Formula & Symmetry & Case & Method & Remark & Result \\
\hline
KCuF$_{5}$ (potassium copper fluoride) & Immm, orthorhombic & - & r²SCAN & - & ΔH$_{f}$ -1.88 eV atom⁻¹ \\
BaB4S7 & Pmn21 & at 600 K & r²SCAN & - & phonon frequency below which 50% of the heat is carried 54 cm^-1; phonon frequency below which 90% of the heat is carried 304 cm^-1 \\
Mg4GeSi & R-3m & at 300 K & r²SCAN & - & phonon frequency below which 50% of the heat is carried 82 cm^-1; phonon frequency below which 90% of the heat is carried 219 cm^-1 \\
LiAl(CN$_{2}$)$_{2}$ & Pbcn, orthorhombic & - & r²SCAN & - & vibrational Helmholtz free energy at 50 K 115 meV per atom; vibrational Helmholtz free energy at 100 K 115 meV per atom; vibrational Helmholtz free energy at 200 K 110 meV per atom; vibrational Helmholtz free energy at 298 K 99 meV per atom; vibrational Helmholtz free energy at 600 K 37 meV per atom; vibrational Helmholtz free energy at 1000 K -94 meV per atom \\
YInSe$_{3}$ (yttrium indium selenide) & R3m, rhombohedral & for T = 300 K & r2SCAN+rVV10 & - & phonon frequency below which 50% of the heat is carried 44 cm^-1; phonon frequency below which 90% of the heat is carried 74 cm^-1 \\
Zr2Pt2GaSb & I-42d & - & r²SCAN & - & elastic stiffness C11 218 GPa; elastic stiffness C12 112 GPa; elastic stiffness C13 111 GPa; elastic stiffness C33 215 GPa; elastic stiffness C44 74.4 GPa; elastic stiffness C66 74.4 GPa \\
ZnIn$_{2}$SnP$_{4}$ (zinc indium tin phosphide) & I$\bar{4}$2m, tetragonal & - & r²SCAN & - & single-axis rms displacement u$_{rms}$ (Zn, 298 K) 0.104 angstrom; single-axis rms displacement u$_{rms}$ (In, 298 K) 0.097 angstrom; single-axis rms displacement u$_{rms}$ (Sn, 298 K) 0.089 angstrom; single-axis rms displacement u$_{rms}$ (P, 298 K) 0.090 angstrom \\
SrC$_{2}$O$_{2}$N$_{2}$ & R3c, rhombohedral & hole carriers & r2SCAN with spin–orbit coupling & - & thermopower at 600 K for a doping level of 1e+18 cm⁻³ 792 uV/K; thermopower at 600 K for a doping level of 1e+19 cm⁻³ 594 uV/K; thermopower at 600 K for a doping level of 1e+20 cm⁻³ 395 uV/K; thermopower at 600 K for a doping level of 1e+21 cm⁻³ 189 uV/K \\
YAg$_{2}$SbS$_{4}$ & P2/m, monoclinic & conduction-band electrons & HSE06 with spin–orbit coupling & - & maximum S²σ/τ at 300 K 13 ×10¹⁰ W/(m K² s); maximum S²σ/τ at 600 K 40 ×10¹⁰ W/(m K² s); maximum S²σ/τ at 900 K 71 ×10¹⁰ W/(m K² s) \\
Mg$_{2}$Ni$_{2}$Ta$_{2}$O$_{9}$ (magnesium nickel tantalum oxide) & P$\bar{3}$c1, trigonal & - & r2SCAN+U & - & rms displacement of Mg along c at 298 K 0.078 angstrom; root-mean-square displacement of magnesium perpendicular to the c axis at 298 K 0.068 angstrom; rms displacement of Ni along c at 298 K 0.068 angstrom; root-mean-square displacement of nickel perpendicular to the c axis at 298 K 0.066 angstrom; rms displacement of Ta along c at 298 K 0.052 angstrom; root-mean-square displacement of tantalum perpendicular to the c axis at 298 K 0.058 angstrom \\
6H-ZnS & P6$_{3}$mc, hexagonal & conduction-band electrons & r2SCAN with spin–orbit coupling & - & thermopower at 300 K for a doping level of 1e+18 cm⁻³ -285 uV/K; thermopower at 300 K for a doping level of 1e+19 cm⁻³ -113 uV/K; thermopower at 300 K for a doping level of 1e+20 cm⁻³ -29 uV/K \\
FeIrBr$_{6}$ (iron iridium bromide) & P$\bar{3}$1c, trigonal & - & r2SCAN+U+rVV10 & - & single-axis rms displacement u$_{rms}$ (Fe, 0 K) 0.048 angstrom; single-axis rms displacement u$_{rms}$ (Ir, 0 K) 0.032 angstrom; single-axis rms displacement u$_{rms}$ (Br, 0 K) 0.046 angstrom \\
Sr3AlP3 & Cmce & at 600 K & r2SCAN+rVV10 & - & a-axis phonon thermal conductivity κ$_{ph}$ 1.3 W m-1 K-1; lattice thermal conductivity κ$_{l}$ in the b direction 1.2 W m-1 K-1; lattice thermal conductivity κ$_{l}$ in the c direction 1.5 W m-1 K-1 \\
PbTa$_{2}$V$_{2}$O$_{11}$ (lead tantalum vanadium oxide) & R$\bar{3}$m, rhombohedral & hole carriers & r2SCAN with spin–orbit coupling & - & maximum S²σ/τ at 300 K 13 ×10¹⁰ W/(m K² s); maximum S²σ/τ at 600 K 25 ×10¹⁰ W/(m K² s); maximum S²σ/τ at 900 K 31 ×10¹⁰ W/(m K² s) \\
Mn$_{11}$Pd$_{21}$ intermetallic & P4/mmm, tetragonal & - & r²SCAN & without LO-TO splitting & maximum zone-center phonon frequency (no LO-TO splitting) 236 cm^-1 \\
alpha-Li$_{2}$O & - & for T = 600 K & r²SCAN & - & frequency ω at which the normalized cumulative κ$_{L}$ of 100 nm grains reaches 50% 265 cm^-1; frequency ω at which the normalized cumulative κ$_{L}$ of 100 nm grains reaches 90% 483 cm^-1 \\
Rb2Ba6Sb5HO & I4/mcm & - & r2SCAN+rVV10 & without LO-TO splitting & maximum zone-center phonon frequency (no LO-TO splitting) 954 cm^-1 \\
CoGa(BO3)2 & R-3 & at 300 K & r2SCAN+U & - & lattice thermal conductivity along the a axis within a single 100 nm grain 16 W m-1 K-1; κ$_{L}$ ∥ b (within one 100 nm grain) 16 W m-1 K-1; c-axis κ$_{ph}$ within one 100 nm crystallite 13 W m-1 K-1 \\
Li$_{2}$NiO$_{3}$ (lithium nickel oxide) & C2/m, monoclinic & - & r2SCAN+U with spin–orbit coupling & - & σ/τ (undoped, best-conducting axis, 900 K) 0.00086 ×10¹⁸ per Ω m s; undoped σ/τ along the second-best conducting axis at 900 K 0.00040 ×10¹⁸ per Ω m s; undoped σ/τ along the least conducting axis at 900 K 0.00030 ×10¹⁸ per Ω m s \\
ReO2 & Pbcn & - & r²SCAN & may be too low, without LO-TO splitting & highest lattice vibrational frequency 812 cm^-1 \\
Ba2MnTe3 & Pnma & - & r2SCAN+rVV10 & - & mean linear expansion coefficient α at 1000 K 15.3 ppm/°C \\
Ca$_{2}$BiSbO$_{6}$ & R3, rhombohedral & conduction-band electrons & r2SCAN with spin–orbit coupling & - & thermopower at 300 K for a doping level of 1e+18 cm⁻³ -574 uV/K; thermopower at 300 K for a doping level of 1e+19 cm⁻³ -377 uV/K; thermopower at 300 K for a doping level of 1e+20 cm⁻³ -191 uV/K; thermopower at 300 K for a doping level of 1e+21 cm⁻³ -66 uV/K \\
K3B3O4(OH)4·2H2O & Cmc21 & - & r²SCAN & - & largest linear electro-optic coefficient 1.40 pm/V; (n³r)_max 4.66 pm/V; largest n³r divided by the dielectric constant along the field 0.75 pm/V \\
TeO$_{3}$ & Pnna, orthorhombic & hole carriers & r2SCAN with spin–orbit coupling & - & thermopower at 600 K for a doping level of 1e+18 cm⁻³ 754 uV/K; thermopower at 600 K for a doping level of 1e+19 cm⁻³ 556 uV/K; thermopower at 600 K for a doping level of 1e+20 cm⁻³ 359 uV/K; thermopower at 600 K for a doping level of 1e+21 cm⁻³ 174 uV/K \\
KSmTe$_{2}$ (potassium samarium telluride) & R$\bar{3}$m, rhombohedral & for T = 300 K & r2SCAN+rVV10 & - & phonon frequency below which 50% of the heat is carried 51 cm^-1; phonon frequency below which 90% of the heat is carried 107 cm^-1 \\
ordered GaAs$_{0.75}$P$_{0.25}$ & P$\bar{4}$3m, cubic & hole carriers & HSE06 with spin–orbit coupling & - & peak τ-scaled power factor σS²/τ at 300 K under the constraint abs(S) ≥ 100 μV K⁻¹ 6.4 ×10¹⁰ W/(m K² s); peak τ-scaled power factor σS²/τ at 600 K under the constraint abs(S) ≥ 100 μV K⁻¹ 29 ×10¹⁰ W/(m K² s) \\
AgAsO$_{2}$ & C2, monoclinic & - & r²SCAN & - & mean Ag on-site force constant 66 N/m; mean As on-site force constant 434 N/m; mean O on-site force constant 215 N/m \\
Sr6Si2NF & Fm-3m & electrons & r2SCAN with spin–orbit coupling & The undoped crystal's own electrons and holes change the coefficient by 10 μV/K or more up to 10¹⁹ per cm³ at 600 K and up to 10¹⁹ at 900 K, and the second set's often at heavier doping and lower temperature too. Those values, of which some even have their sign reversed, hang on the gap, and on giving electrons and holes the same relaxation time. r2SCAN usually makes a gap too narrow. HSE06 gives these bands a gap of 0.38 eV & thermopower at 600 K for a doping level of 1e+18 cm⁻³ -13 uV/K; thermopower at 600 K for a doping level of 1e+19 cm⁻³ -201 uV/K; thermopower at 600 K for a doping level of 1e+20 cm⁻³ -104 uV/K \\
MgAl(HPO4)(PO4)·2H2O & P21 & - & r²SCAN & - & gravimetric heat capacity at constant volume (298 K) 0.946 J/(g K) \\
SrCaMgSbP & Cmc2$_{1}$, orthorhombic & - & r2SCAN and r2SCAN+rVV10 & - & ε$_{inf}$ 7.92; ε$_{ion}$ 6.29; refractive index (RI) 2.81; optical anisotropy Δn 0.078; sub-bandgap reflectance 0.226; electronic part of the polarisability (α$_{el}$) 23.6 Å³ per formula unit \\
BaLa$_{2}$ZnO$_{5}$ (barium lanthanum zinc oxide) & I4/mcm, tetragonal & - & r²SCAN & - & mean longitudinal optical phonon energy 55 meV \\
ScInS$_{2}$ (scandium indium sulfide) & R3m, rhombohedral & hole carriers & r2SCAN with spin–orbit coupling & The undoped crystal's own electrons and holes change the coefficient by 10 μV/K or more up to 10¹⁸ per cm³ at 600 K and up to 10¹⁹ at 900 K, and the second set's often at heavier doping and lower temperature too. Those values hang on the gap, and on giving electrons and holes the same relaxation time. r2SCAN usually makes a gap too narrow. HSE06 gives these bands a gap of 0.88 eV & thermopower at 900 K for a doping level of 1e+18 cm⁻³ 78 uV/K; thermopower at 900 K for a doping level of 1e+19 cm⁻³ 256 uV/K; thermopower at 900 K for a doping level of 1e+20 cm⁻³ 152 uV/K \\